DFT results

monoclinic hafnium(IV) oxide, In_Hf, charge +1, spin 1, about C1 symmetry, nucleus: O with 2 Hf at 2.07 to 2.10 Å and 1 In at 2.08 Å, 2.77 Å from the atom with the most spin by HSE (remark: a lower, rearranged state exists) → smallest-magnitude principal value of the ¹⁷O hyperfine tensor -0.60 MHz, intermediate-magnitude principal value of the ¹⁷O hyperfine tensor -6.80 MHz, oxygen-17 hyperfine interaction tensor eigenvalue farthest from zero -13.2 MHz, core-polarisation term of the isotropic ¹⁷O HFCC 5.08 MHz
α-quartz silicon(IV) oxide in P3_221, #154, (Ge_Si–O_i) defect complex, charge +1, spin 1/2, about C1 symmetry, nucleus: O with 1 Si at 1.64 Å and 1 Ge at 1.70 Å, 2.63 Å from the atom with the most spin by HSE → smallest-magnitude principal value of the ¹⁷O hyperfine tensor -2.42 MHz, intermediate-magnitude principal value of the ¹⁷O hyperfine tensor -2.66 MHz, oxygen-17 hyperfine interaction tensor eigenvalue farthest from zero -16.5 MHz, core-polarisation term of the isotropic ¹⁷O HFCC 3.48 MHz
alpha-aluminum(III) oxide, (Ge_Al–V_Al) defect complex, charge -1, spin 1/2, about C1 symmetry, nucleus: O with 3 Al at 1.87 to 1.99 Å, with the most spin by HSE → smallest-magnitude principal value of the ¹⁷O hyperfine tensor 70.7 MHz, intermediate-magnitude principal value of the ¹⁷O hyperfine tensor 70.8 MHz, oxygen-17 hyperfine interaction tensor eigenvalue farthest from zero -302 MHz, core-polarisation term of the isotropic ¹⁷O HFCC 104 MHz
wurtzite ZnO in P63mc, Ru on Zn's site, charge +1, spin 5/2, about C3v symmetry, nucleus: O with 3 Zn at 2.02 Å and 1 Ru at 2.05 Å, 2.05 Å from the atom with the most spin, mean of 4 alike by HSE → smallest-magnitude principal value of the ¹⁷O hyperfine tensor -14.0 MHz, intermediate-magnitude principal value of the ¹⁷O hyperfine tensor -14.2 MHz, oxygen-17 hyperfine interaction tensor eigenvalue farthest from zero -20.3 MHz, core-polarisation term of the isotropic ¹⁷O HFCC 6.89 MHz
InGaZnO4 (indium gallium zinc oxide) in P2/m, #10, N_i, Ga and Zn ordered in rows, charge +2, spin 1/2, about Cs symmetry, nucleus: O with 1 N at 1.36 Å and 1 Ga at 1.95 Å, 1.36 Å from the atom with the most spin by HSE → smallest-magnitude principal value of the ¹⁷O hyperfine tensor 5.08 MHz, intermediate-magnitude principal value of the ¹⁷O hyperfine tensor 8.01 MHz, oxygen-17 hyperfine interaction tensor eigenvalue farthest from zero -59.9 MHz, core-polarisation term of the isotropic ¹⁷O HFCC 16.0 MHz